First-principles data

| compound | space group | system | method | remark | result |
|---|---|---|---|---|---|
| monoclinic HfO2 | P21/c | Ir on Hf's site | r²SCAN with HSE06 band edges | spin-orbit coupling matters here, and is left out; less sure for a partly filled d or f shell; an unsure finite-size correction; the host's gap may be too narrow | (−5/−3) level relative to the valence band maximum 5.18 eV; (−5/−3) level's depth below the conduction band minimum 0.50 eV |
| alpha-calcium difluoride | - | F-site vacancy, N↑ − N↓ equivalent to 0 μB at q = +1 and 1 μB at q = 0 | r²SCAN | this method missed its lab check | (0/+1) level relative to the valence band maximum 6.47 eV; (0/+1) level's depth below the conduction band minimum 1.57 eV |
| an adatom of Si on free-standing monolayer 1T-HfS2 | - | - | rev-vdW-DF2 | a carrier spreads over the cell; such values missed their lab check | (+1/+2) level relative to the valence band maximum 0.62 eV; (+1/+2) level's depth below the conduction band minimum 0.61 eV; defect level ε(+2/+1) with respect to the vacuum level -5.90 eV; (0/+1) level relative to the valence band maximum 0.97 eV; (0/+1) level's depth below the conduction band minimum 0.25 eV; defect level ε(+1/0) with respect to the vacuum level -5.55 eV |
| α-Al2O3 | R-3c | Ga on Al's site next to a vacancy of O, net spin 1 μB at charge -1 and 0 μB at charge -2 | HISS | this method missed its lab check | (−2/−1) level relative to the valence band maximum 7.99 eV; (−2/−1) level's depth below the conduction band minimum 1.46 eV |
| monoclinic tungstic oxide | P21/c, no. 14 | Cd at the W position | HSE | a charge may not be stable; the carriers may be the host's own; the host's gap is unsure | (+3/+4) level relative to the valence band maximum 0.68 eV; (+3/+4) level's depth below the conduction band minimum 2.48 eV |
| rhombohedral YOF | R-3m | Pt on Y's site | HSE | spin-orbit coupling matters here, and is left out; less sure for a partly filled d or f shell; the carriers may be the host's own; a charge may not be stable; the host's gap may be too narrow | (+2/+3) level relative to the valence band maximum 0.51 eV; (+2/+3) level's depth below the conduction band minimum 6.13 eV |
| sinoite (disilicon dinitride oxide) | - | Li at the Si position | DD-RSH-CAM | the host's gap may be too wide | (+1/+3) level relative to the valence band maximum 1.65 eV; (+1/+3) level's depth below the conduction band minimum 6.48 eV; (0/+1) level relative to the valence band maximum 2.10 eV; (0/+1) level's depth below the conduction band minimum 6.03 eV |
| β-Ga2O3 | C2/m | Sr on Ga's site, on the Ga site with 6 O neighbours at a mean 2.00 Å, net spin 2 μB at charge +1 and 1 μB at charge 0, in a metastable form at charge 0 | DD-r²SCAN | the same atoms are lower as another defect | (0/+1) level relative to the valence band maximum 1.34 eV; (0/+1) level's depth below the conduction band minimum 4.20 eV |
| cuprite dicopper oxide | - | H in an interstitial position adjacent to Zn at the Cu position, lowest formation energy configuration for each q | r²SCAN | not checked against measurements | (0/+1) level relative to the valence band maximum 0.05 eV; ∂(ε(+1/0) − E_VBM)/∂P -3 meV/GPa; rate of change with pressure of E_C − E_T for the (+1/0) level 21 meV/GPa |
| cubic boron nitride | F-43m, no. 216 | Ag at the B position | HSE | less sure for a partly filled d or f shell; the host's gap may be too narrow | (−2/−1) level relative to the valence band maximum 3.61 eV; (−2/−1) level's depth below the conduction band minimum 2.18 eV |
| HfZrO4 | P-1 | Re on Zr's site, an ordered alloy | r²SCAN with HSE06 band edges | spin-orbit coupling matters here, and is left out; less sure for a partly filled d or f shell; an unsure finite-size correction; a charge may not be stable; the host's gap may be too narrow | (−4/−3) level relative to the valence band maximum 4.77 eV; (−4/−3) level's depth below the conduction band minimum 0.61 eV; (−5/−4) level relative to the valence band maximum 4.83 eV; (−5/−4) level's depth below the conduction band minimum 0.55 eV |
| titanium substituting for molybdenum in a free-standing 2H Janus MoSSe single layer | - | - | dielectric-dependent range-separated hybrid r²SCAN | such values missed their lab check | (−2/−1) level relative to the valence band maximum 2.05 eV; (−2/−1) level's depth below the conduction band minimum 0.55 eV; defect level ε(-1/-2) with respect to the vacuum level -4.29 eV |
| one excess Ni atom in hydrogenated a-Si with 10% H | - | averaged over cells with only the lowest-energy site of each counted | r²SCAN+rVV10 on r²SCAN geometries | not checked against measurements; a learned potential made the glass | (−1/0) level relative to the valence band maximum 1.10 eV |
| monoclinic indium gallium zinc oxide | P2/m, no. 10 | In-site vacancy adjacent to Al at the Zn position, cation-ordered structure, In site coordinated by 6 O, average distance 2.19 Å, total magnetic moment 2 μB for q = 0 and 1 μB for q = -1 | DD-r²SCAN | one charge is never the lowest (negative U); the same atoms are lower as another defect; the spin is unsure | (−1/0) level relative to the valence band maximum 1.44 eV; (−1/0) level's depth below the conduction band minimum 2.64 eV |
| Sb on S's site in free-standing monolayer 1T-PtS2 | - | - | r²SCAN+rVV10+SOC | such values missed their lab check | (0/+1) level relative to the valence band maximum 0.04 eV; (0/+1) level's depth below the conduction band minimum 1.97 eV; defect level ε(+1/0) with respect to the vacuum level -6.55 eV; (−1/0) level relative to the valence band maximum 1.03 eV; (−1/0) level's depth below the conduction band minimum 0.99 eV; defect level ε(0/-1) with respect to the vacuum level -5.57 eV |
| monoclinic zirconium oxide | P21/c, no. 14 | Ta at the Zr position adjacent to Cl at the O position, lowest formation energy configuration for each q | r²SCAN | one charge would lose its carrier to a band; not checked against measurements | (−2/0) level relative to the valence band maximum 4.27 eV; ∂(ε(0/-2) − E_VBM)/∂P 25 meV/GPa; rate of change with pressure of E_C − E_T for the (0/-2) level -25 meV/GPa |
| rhombohedral lanthanum aluminum oxide | - | La-site vacancy adjacent to N at the O position, lowest formation energy configuration for each q | r²SCAN | its two charges lie on unlike sites or axes; not checked against measurements | (−3/+1) level relative to the valence band maximum 1.17 eV |
| ZrSiO4 | I41/amd | C on Zr's site | DD-RSH-CAM | the carriers may be the host's own; a charge may not be stable | (+3/+4) level relative to the valence band maximum 1.17 eV; (+3/+4) level's depth below the conduction band minimum 6.83 eV; (+1/+3) level relative to the valence band maximum 1.96 eV; (+1/+3) level's depth below the conduction band minimum 6.04 eV |
| CuAu-I ordered InGaAs2 | P-4m2 | Ir on Ga's site, an ordered alloy, in its lowest form at each charge | HSE | the spin is unsure; not checked against measurements | (0/+1) level relative to the valence band maximum 0.38 eV; ∂(ε(+1/0) − E_VBM)/∂P -7 meV/GPa; rate of change with pressure of E_C − E_T for the (+1/0) level 111 meV/GPa |
| antimonselite (antimony(III) selenide) | - | Ag in an interstitial position | HSE | a lower state may be missing; less sure for a partly filled d or f shell; a charge may not be stable; this method missed its lab check | (+1/+3) level relative to the valence band maximum 0.28 eV; (+1/+3) level's depth below the conduction band minimum 1.17 eV |
| wurtzite gallium mononitride | P63mc, no. 186 | Fe at the Ga position adjacent to B at the Ga position, N↑ − N↓ equivalent to 5 μB at q = 0 and 4 μB at q = -1 | DD-r²SCAN | - | (−1/0) level relative to the valence band maximum 2.91 eV; (−1/0) level's depth below the conduction band minimum 0.78 eV |
| cubic ordered Mg0.25Zn0.75Se | P-43m, no. 215 | Cr at the Mg position, atomically ordered alloy | DD-RSH-CAM | less sure for a partly filled d or f shell; this method missed its lab check | (0/+1) level relative to the valence band maximum 0.52 eV; (0/+1) level's depth below the conduction band minimum 2.85 eV; (−1/0) level relative to the valence band maximum 3.06 eV; (−1/0) level's depth below the conduction band minimum 0.31 eV |
| quartz-type germanium oxide | - | Mg at the Ge position, total magnetization (μB): 4 for q = +2, 3 for q = +1, metastable minimum for q = +1 | DD-r²SCAN | it has rearranged away from the named sites; the same atoms are lower as another defect; the spin is unsure | (+1/+2) level relative to the valence band maximum 2.15 eV; (+1/+2) level's depth below the conduction band minimum 5.68 eV |
| antiferrodistortive strontium titanium oxide | - | Cu at the Ti position, N↑ − N↓ equivalent to 0 μB at q = +1 and 1 μB at q = 0 | HSE | depends on the cell's size; the host itself traps this carrier about as well; may include a distortion of the host itself | (0/+1) level relative to the valence band maximum 0.62 eV; (0/+1) level's depth below the conduction band minimum 2.73 eV |